First-principles data

BaRh4Sn6 (I-42m), (001) surface, 4.8 Å slab; HSE12s; WF 4.56 eV
TiMoSi4 (C2/m), (001) surface, 21.2 Å film; r²SCAN+SOC; WF 4.37 eV
Ta2Nb2CN3 (P-3m1), (11-20) surface, 4.6 Å film; r²SCAN+SOC; WF 4.08 eV
Mn2Ge (I4/mmm), (001) surface, 18.4 Å film; r²SCAN (remark: doubtful); WF 4.33 eV
AgNiTi (I4mm), (110) surface, 6.7 Å slab; PBEsol; WF 4.51 eV
FeLaSn3 (I4mm), (100) surface, 7.0 Å slab; PBEsol; WF 3.99 eV
La2NiSn4 (Amm2), (010) surface, 6.8 Å slab; PBEsol; WF 3.81 eV
Ge2NiRuTi2 (Pmn21), (100) surface, 7.6 Å slab; HSE06; WF 4.50 eV
HfNbSn (I4/mmm), (001) surface, 15.2 Å slab; PBEsol; WF 3.81 eV
CuLaRuY (F-43m), (110) surface, 7.3 Å slab; PBEsol; WF 3.25 eV
ReSe4W (Pmmn), 2D sheet, 3-layer; optB86b-vdW; WF 4.34 eV
AlC2GaTa4 (P-6m2), (11-20) surface, 4.6 Å slab; r²SCAN+D3(BJ)-ATM; WF 3.79 eV